1. LaCo₄B₄ (P4₂/n): r2SCAN, Reuss's bound at 300 K Reuss bulk modulus at 300 K by r2SCAN 206.3 GPa
2. Cu2Si3P5 (Imm2): r2SCAN, Reuss's bound at 300 K Reuss bulk modulus at 300 K by r2SCAN 100.7 GPa
3. Li₂Tm₂Zn₁₅ (R3̄m): r2SCAN, Reuss's bound at 300 K Reuss bulk modulus at 300 K by r2SCAN 79.8 GPa
4. CaAgSb (Pnma): r2SCAN, Reuss's bound at 300 K Reuss bulk modulus at 300 K by r2SCAN 51.9 GPa
5. La₂Rh₃Si₅ (Ibam): r2SCAN, Reuss's bound at 300 K Reuss bulk modulus at 300 K by r2SCAN 136.2 GPa
6. CaZn7O8 (P3m1): r2SCAN, Reuss's bound at 300 K Reuss bulk modulus at 300 K by r2SCAN 132.3 GPa